Simulation summary

1. Ta4Se9S3 (Pm): PET-OMat-S (machine-learned potential) (remark: doubtful: it includes the strain energy of another functional's geometry) E_mix (ref. TaSe3 and TaS3, both P21/m) 5.268 meV/atom